According to DFT (PBEsol), HfZr2Ti3N6 (C2/m) (remark: doubtful: it relaxed to a cell whose proportions differ from the given one's by over 8%) has a formation energy per atom of -1.88 eV per atom.